## tetragonal CoNi3CuAl5 in P4mm, #99
SevenNet-0 (machine-learned potential) results
bulk modulus B_0: 147 GPa